Simulation summary

We ran r2SCAN on wurtzite GaN with Li on 2.08% of the cation sites and Zr on 4.17% of the cation sites (stress-free, one quasi-random Ga45Zr2LiN48 cell, single domain) (remark: the same calculation in r2SCAN+rVV10 missed its lab check) and found that its piezoelectric modulus d33 is 3.4 pm/V, its piezoelectric modulus d31 is -1.6 pm/V, its piezoelectric modulus d15 is -3.1 pm/V and its d33,f (clamped film, along c) is 2.49 pm/V. When the gas-phase reaction Hf(nPr)Cl3 → HfCl3 + nPr is calculated with a collision-limit estimate on ωB97M(2)//PBE0-D3(BJ) (remark: not checked against measurements), the log10(k∞,max/s⁻¹) at 200 °C is -15.0, the log10(k∞,max/s⁻¹) at 300 °C is -9.0 and the log10(k∞,max/s⁻¹) at 400 °C is -4.8. We ran HSE06 (relaxed in HSE06) on a molecule of O₂ occupying an interstice of an amorphous InGaZnO₄ network quenched at 3 kelvin per picosecond (at the edge of a void, where it stays an S = 1 O₂ molecule at net charge 0, neither O attached to a metal atom) (remark: a learned potential made the glass; not checked against measurements, and a related check on crystals missed; one site in one model; includes a lasting rearrangement of the glass) and found that its (-2/0) charge transition level below the CBM is 0.28 eV, its (-1/0) charge transition level below the CBM is 0.41 eV and its (-2/-1) charge transition level below the CBM is 0.16 eV. When WOCl₄ + N₂H₄ → WO(NH₂NH)Cl₃ + HCl (gas-phase protonolysis) is calculated with PBE0-D3(BJ)//ωB97X-D3(BJ) (remark: the same calculation in ωB97M-V missed its lab check on transition metals' reaction enthalpies), the enthalpy of reaction at 298 K is -29.8 kJ mol⁻¹. When gaseous VCl3(SH) (name: trichloro(sulfanyl)vanadium) is calculated with B2GP-PLYP-D3(BJ)//ωB97X-D3(BJ) (remark: not checked against measurements), the vertical IP is 8.24 eV, the IP_ad is 8.24 eV, the vertical electron affinity (VEA) is 2.79 eV, the adiabatic electron affinity is 3.30 eV and the VDE (anion) is 3.65 eV. When orthorhombic molybdenum digermanide (DFT-r2SCAN optimised structure, b_0 < a_0 < c_0) is calculated with PBEsol + Boltzmann transport with a constant mean free path (remark: the same calculation in r2SCAN missed its lab check), the n_H(295 K) from the magnitude of the mean Hall coefficient is 0.946 ×10²² cm⁻³ and the μ_H/λ at 295 K (mean free path λ in nm) is 0.859 cm²/Vs. We ran ωB97X-D3(BJ) on gaseous Zn(allyl)Cl⁺ (doublet, cation of: (allyl)chlorozinc) and found that its minimum center–ligand bond length r(Zn–C) is 2.077 Å, its longest centre–ligand distance r_max(Zn–C) is 3.264 Å, its Zn–Cl distance is 2.057 Å and its Cl-Zn-allyl angle is 150 degrees. We ran rev-vdW-DF2 on adsorbed HfCl₄ on clean NiAl(110) (associative (non-dissociative) adsorption at 1.08 nm⁻²) (remark: the same calculation in r2SCAN+rVV10 missed its lab check) and found that its adsorption energy, defined as E(adsorbate/surface) − E(surface) − E(free adsorbate) is -1.40 eV. When a Va_La-Si_La pair in hexagonal lanthanum oxide [P3̄m1] (net charge -2 e) is calculated with r2SCAN, the atoms-in-molecules (AIM) charge of one oxygen atom 1.2 Å from the defect's center is -1.52 e, the atoms-in-molecules (AIM) charge of one oxygen atom 1.8 Å from the defect's center is -1.56 e, the mean Bader charge per atom for 2 O atoms lying 2.8 Å from the defect center is -1.56 e, the mean Bader charge per atom for 2 O atoms lying 3.1 Å from the defect center is -1.33 e, the mean Bader charge per atom for 2 La atoms lying 3.2 Å from the defect center is 2.09 e and the mean Bader charge per atom for 2 O atoms lying 3.6 Å from the defect center is -1.41 e. We ran PBEsol + Boltzmann transport with a constant mean free path on SnPb₃Zr₅ [P6₃/mcm] (at the r2SCAN equilibrium geometry) (remark: the same calculation in r2SCAN missed its lab check; so anisotropic that a polycrystal's value can lie far from the mean) and found that its low-field Hall coefficient R_0 for H ∥ a at T = 295 K is -0.153 ×10⁻¹⁰ m³/C, its low-field ordinary Hall coefficient R_H at 295 K for B ∥ c is 9.11 ×10⁻¹⁰ m³/C and its ordinary R_H at 295 K (low-field limit, directional average, negative if electron-like) is 2.93 ×10⁻¹⁰ m³/C. When tetragonal (P42/nmc) ZrO2 with Y on 12.5% of the cation sites and compensating vacancies on 3.12% of the O sites, with the dopants clustered on neighbouring sites (no external stress, supercell composition Zr₂₈Y₄O₆₂) is calculated with r2SCAN+rVV10 (remark: this method missed its lab check; the polar phase is strongly distorted), the total energy difference with respect to the polar Pca2_1 polymorph is -31.9 meV per formula unit. We ran r2SCAN on one H atom captured by the N monovacancy in tantalum nitride [P6̄m2] (6 Ta and 2 N around the H atom, energy to form the vacancy counted, H₂ gas as the H source, removed N placed in a pure N reservoir) (remark: not checked against measurements) and found that its solution energy without ZPE correction is 5.59 eV and its heat of solution with zero-point correction is 5.56 eV. When hcp Ti (224̄1)[11̄00] symmetric tilt boundary is calculated with r2SCAN + Landauer transport (remark: this method missed its lab check), the specific resistance is 1.29 fΩ m², the average probability of electron reflection is 44.0 % and the Landauer conductance per unit area is 0.3414 ×10¹⁵ S/m². When the reaction O-H* + HfI4 → O-HfI3* + HI at a full inhibitor layer of butylphosphonic acid (bound by BuPO3H2 + OH* → PC4H10O3* + H2O; 3.4 per nm²) on amorphous SiO₂ surface with an OH density of 4.1 nm⁻² (surface cell area 1.45 nm², p = 10 Pa) is calculated with transition-state theory on r2SCAN+rVV10 (remark: not checked against measurements; an unconfirmed saddle; one patch of a glass that a learned potential made; the separated products may be too high; the slab has a lower form; with estimated vibrations), the common logarithm of the net per-site reaction rate in s⁻¹ at 150 °C, competition from other reactions ignored is -19.2, the common logarithm of the net per-site reaction rate in s⁻¹ at 250 °C, competition from other reactions ignored is -13.1 and the common logarithm of the net per-site reaction rate in s⁻¹ at 350 °C, competition from other reactions ignored is -9.5. We ran r2SCAN+rVV10//rev-vdW-DF2 on the reaction MoF5* + H* → MoF4* + HF* on Mo(110) (remark: this method puts whole depositions too far uphill) and found that its Δ_rE for separately adsorbed species is 1.27 eV. When the etch step (*Si)2(*SiCl)Si• + F2(g) → (*Si)2(*SiCl)SiF + F(g) (the dangling bond taking F from F2) on Si(100) 2×1 with both atoms of every dimer bearing one Cl (surface area of 1.18 nm² per cell) is calculated with HSE06-D3(BJ)//r2SCAN+rVV10 with a ωB97M-V cluster correction (remark: not checked against measurements; its electronic state is in doubt; other bonds change too), the reaction energy from the separated reactants to the adsorbed products, before desorption is -7.68 eV and the E_des of the gaseous product is 3.41 eV. When the second intermediate that forms as the H₂F₃⁻ ion splits the Si–N bond of an aqueous Si(NH₂)₂F-NHSiH₃ cluster used to model Si3N4 (3 further explicit waters, etchant at 1 mol/L, associative path; at this point: adduct) is calculated with ωB97M-V/SMD//B3LYP-D4, the Wiberg bond index of the Si–N bond to the leaving group is 0.83, the IAO charge on the central Si atom is 1.89 e and the partial charge on the leaving nitrogen from intrinsic atomic orbital analysis is -1.19 e. When an O atom (bonded to 3 Ga; 2.97 Å from the defect) at an O vacancy holding two H (charge 0; as two H on metals; the missing O was bonded to 1 In, 2 Ga and 1 Zn; nearest metals Ga at 1.8 Å, Ga at 2.1 Å, In at 2.1 Å, Zn at 2.6 Å and Zn at 3.6 Å) in non-crystalline In–Ga–Zn oxide with [In]:[Ga]:[Zn] = 1:2:1 is calculated with r2SCAN (remark: not checked against measurements; a learned potential made the glass; with the core hole its sign may differ), the initial-state contribution to the O 1s binding energy shift from the average over O atoms in the defect-free film is -0.04 eV and the O 1s BE shift (initial state only, same atom, defective minus pristine) is 0.10 eV. When a Ga atom (bonded to 5 O at 1.86 to 2.02 Å) in amorphous ternary oxide containing gallium and zinc in a mole ratio of 5 to 1 (sample 1, generated by quenching, no defect introduced) is calculated with r2SCAN with semicore states (remark: such values missed their lab check; a learned potential made the glass), the ⁷¹Ga C_Q is 16.4 MHz. We ran ωB97M-V without VV10//ωB97X-D3(BJ) on gaseous nPrOH (name: 1-propanol) and found that its permanent dipole moment is 1.51 D and its static electronic polarizability (α_xx + α_yy + α_zz)/3 is 6.75 Å3. We ran PBE0-D3(BJ)//ωB97X-D3(BJ) on WF₃⁻ formation by electron attachment to gas-phase WF₄ with loss of a neutral fluorine atom (remark: not checked against measurements) and found that its thermochemical onset at 0 K is 4.11 eV. When the gas-phase dissociative ionization e⁻ + C3F8 → i-C3F7⁺ + F + 2 e⁻ (parent molecule: octafluoropropane) is calculated with r2SCAN-D4//ωB97X-D3(BJ), the thermochemical onset at 0 K is 14.85 eV. When the gas-phase dissociative electron attachment e⁻ + SbHF → SbF + H⁻ is calculated with PBE0-D3(BJ)//ωB97X-D3(BJ) (remark: not checked against measurements), the thermochemical onset at 0 K is 1.91 eV. We ran r2SCAN-D4//ωB97X-D3(BJ) on the gas-phase dissociative ionization e⁻ + Zn(MeCp)2 → Zn(MeCp) + MeCp⁺ + 2 e⁻ (remark: not checked against measurements; a ground state's spin is unsure) and found that its thermochemical onset at 0 K is 10.19 eV.